First-principles data

| crystal | symmetry | method | remark | highest zone-center phonon [cm-1] |
|---|---|---|---|---|
| trigonal AuAgCu2In2 | P3m1, no. 156 | PET-OMat-S (machine-learned potential) | without LO-TO splitting | 169 |
| cubic Sc2Sn2O7 | Fd-3m, no. 227 | SevenNet-l3i5 (machine-learned potential) | without LO-TO splitting | 739 |